First-principles data

When HgZn4Se4Te (space group No. 44) (+2.4% (001) biaxial strain, out-of-plane dimension fixed) is calculated with HSE06 hybrid DFT, the calculated minimum vertical band gap is 1.191 eV.

We ran DFT (PBEsol) on Ba2ZrTiO6 (space group No. 123) (uniaxial strain ε = +3% along [001]) and found that its calculated minimum vertical band gap is 1.974 eV.

When Cs2IBr (space group Fm-3m) (+0.8% biaxial strain in the (001) plane) is calculated with SevenNet-0 (machine-learned potential), the mean atomic volume is 47.8 Å³/atom.

We ran DFT (PBEsol) on SnZrTi2O8 (space group No. 25) and found that its electron effective mass m* is 0.94 mₑ.

When hcp Sc (space group No. 194) (external pressure of 4.5 GPa) is calculated with DFT (PBE), the density of states within about 0.2 eV of the Fermi energy is 1.854 states/eV per atom, the average electron speed at the Fermi level is 2.535 10⁵ m/s, the free-carrier plasma energy averaged over all directions is 4.069 eV, the free-carrier plasma energy in the ab plane is 3.303 eV, the unscreened plasma frequency along c is 5.277 eV and the orientation-averaged ρλ product is 8.441 10⁻¹⁶ Ω m².

When MgCd2SSe2 (space group No. 44) is calculated with DFT-LDA, the formation energy is -0.81 eV per atom.

We ran DFT (PBEsol) on InGaSe2 (space group No. 123) and found that its bulk modulus B0 is 61 GPa.

We ran PET-OMat-S (machine-learned potential) on HfZrNbN3 (space group No. 156) and found that its formation energy is -1.54 eV per atom.